Simulation summary

compound; space group; system; theory; remark; result; observed
Sc6O5; C2/m; -; PBEsol; -; ΔHf -2.8 eV/atom; -
NbTeI3; P2/c; -; r2SCAN+rVV10; -; bulk modulus 17 GPa; -
XA-type Fe2CoSi(110) surface; -; -; r2SCAN; -; vacuum work function 4.8 eV; -
VO(AsO4); P4/n; temperature: 300; Boltzmann equation in PET-MAD, on a structure that the potential relaxed and DFT didn't; -; "off-diagonal fraction κOD/κL at 300 K (phonon Boltzmann transport, MLFF) 3.71 %; relative weight of the four-phonon channel in the scattering of phonons that carry heat, from MLIP-based Boltzmann transport at 300 K 6.5 %; mean free path above which phonons carry half of the heat at 300 K (Boltzmann transport, machine-learned potential) 36.5 nm; 300 K lattice thermal conductivity (LTC) along a from the Peierls–Boltzmann equation using a machine-learned potential 10.80 W m-1 K-1; κph,b (300 K, MLIP + BTE) 10.80 W m-1 K-1; lattice thermal conductivity κL in the c direction at 300 K from the phonon BTE with a machine learning interatomic potential 2.99 W m-1 K-1"; -
DyCu2Ga3; P6/mmm; -; r2SCAN; -; ΔHf -0.4 eV/atom; -
Mg2InGa4; I4/mmm; -; r2SCAN; -; "mass per unit volume 5.29 g/cc; energy above the lowest-energy combination of other phases 18 meV per atom; cohesive energy (E_coh) 2.57 eV/atom; Fermi-level density of states 0.24 per eV per atom"; -
FrH; Pm-3m; -; r2SCAN; with spin-orbit coupling; energy above the lowest-energy combination of other phases 31 meV per atom; -
BaLu2O4; Pnma; -; r2SCAN; -; r2SCAN Boltzmann-transport lattice thermal conductivity κl along the best-conducting direction at 300 K 10.93 W m-1 K-1; -
Ca5Al6; Cmmm; -; r2SCAN+rVV10; -; volume per atom 26 Å³ per atom; -
SnBrF; P2_1/c; -; r2SCAN; -; volume per atom 26 Å³ per atom; -
Li2Ni19Si6O32; R3m; -; r2SCAN; -; magnetic moment per atom 0.0 μB per atom; -
Al2O3; Cmc2_1; -; r2SCAN; -; calculated Eg^dir 4.97 eV; Al2O3 (hR10, R-3c): band gap = 8.7 eV (ceramic, >99% purity)